formula; system; functional; remark; result
gaseous Ni(iPr-amd)⁺; triplet, cation of: (N,N'-diisopropylacetamidinato)nickel; PBE0-D3(BJ)//ωB97X-D3(BJ); the singlet is spin-contaminated, so the true gap is probably about twice this; singlet energy relative to the triplet (without ZPE) 0.34 eV
reaction Rh(acac)(cod)* + O* → Rh(cyclo[CH2CH2CHCHCH2CHCHCH])(acac)* + OH* on Rh(111); acac: acetylacetonate, cod: 1,5-cyclooctadiene; optB88-vdW//rev-vdW-DF2; this method puts whole depositions too far uphill; reaction energy with each species adsorbed separately 0.13 eV